Computed values

- Be8HfZr3 in Fmmm: LDA calculated Eg 0.00 eV
- In4AlP4Sb in Imm2, (001) plane strained biaxially by +3%: HSE06 calculated Eg 0.98 eV
- FeCuSi in Cmcm, external pressure of 8 GPa: HISS calculated Eg 0.00 eV
- FePtAl2 in P4/mmm: r²SCAN-L calculated Eg 0.00 eV
- TaCu2 in Fd-3m: PBEsol calculated Eg 0.00 eV
- C8H6O4 in P-1, external pressure of 2 GPa: PBEsol0 calculated Eg 4.19 eV
- barium hexafluoroiridate(IV) in R-3m, +3% uniaxial deformation along [11-20], cell otherwise fixed: PBEsol calculated Eg 0.00 eV
- GeH2ClI in Pna21: r²SCAN+rVV10 calculated Eg 3.72 eV